r2SCAN meta-GGA predicts that Sc2Ni3IrSi4 [P4mm] has a formation energy of -0.83 eV/atom.

r2SCAN meta-GGA predicts that a N interstitial in MoW7 [R-3m, No. 166] has a binding energy of one added N atom of -1.17 eV, a volume that one added N atom takes up of 8.0 Å³ and a change of the cell's net moment with one N atom added of 0.00 μB.

r2SCAN meta-GGA gives OsScGe [P-62m, No. 189] a density of 10.61 g/cm³, an energy above competing phases of -60 meV/atom, a cohesive energy of 6.04 eV/atom and a states at Fermi level of 0.25 per eV per atom.

r2SCAN meta-GGA gives the (001) surface of Cd11ReAs24 [C222, No. 21] (remark: may be polar) a surface energy of 0.53 J/m2.

r²SCAN+rVV10 gives SrBi2O6 [P-31m] a density of 7.03 g/cm³, an energy above competing phases of 34 meV/atom and a cohesive energy of 4.23 eV/atom.

r2SCAN meta-GGA predicts that Al5Mn2Sc [I4/mmm, No. 139] has a density of 3.89 g/cm³, an energy above competing phases of 15 meV/atom, a cohesive energy of 3.94 eV/atom and a states at Fermi level of 0.35 per eV per atom.

HSE06 hybrid DFT predicts that Mg2Ge3O8 [R-3m, No. 166] has a complexity factor of the electrons in HSE06 of 1, an electron mass in HSE06, in the lightest direction of 0.31 mₑ, an electron mass in HSE06, in the heaviest direction of 0.40 mₑ, a least vertical distance from the electrons' band to the next, near its edge, in HSE06 of 2.03 eV, an assured complexity factor of the electrons in HSE06 of 1 and an assured density-of-states mass of the electrons in HSE06 of 0.33 mₑ.

r²SCAN+rVV10 predicts that Ba2HfO4 [I4/mmm] has a magnetic moment of 0.00 μB/atom.